DFT (r2SCAN) run on SrZnTe2 [P2_1/c] finished: volume per atom = 34.3 Å3/atom